r2SCAN+rVV10 predicts that the Mo-terminated MoB₂(0001) (rhombohedral MoB₂ type)/Pt₃Sn(111) interface has an interface separation energy of 4.17 J m-2, a Young's contact angle of 0 degrees and an interfacial distance of 2.33 Å.

r2SCAN+rVV10 gives P4/mmm FePt(001) on P212121 As2O5(100) (remark: this method failed a lab check: work of separation) a work of separation per unit area of 3.78 J m-2.

r2SCAN+rVV10 gives the P4/nmm SnO(001)/I4mm BaSrTi₂O₆(110) [perovskite (100)] interface a work of separation per unit area of 0.59 J m-2, a minimum interfacial distance of 3.01 Å and an interfacial dipole energy of -1.06 eV.

r2SCAN+rVV10 gives the Ga-terminated Ti₂GaC(0001) (211 MAX type)/W(110) interface an interface separation energy of 4.72 J m-2, an interfacial work of adhesion (bounded above by 2γ of the metal) of 4.72 J m-2, a Young's contact angle of 78 degrees and an interfacial distance of 2.12 Å.